First-principles data

Task: estimate the HSE06 result for HfSnO4 (Cmmm, orthorhombic) (at p = 2.5 GPa).
Answer: theoretical Eg 4.26 eV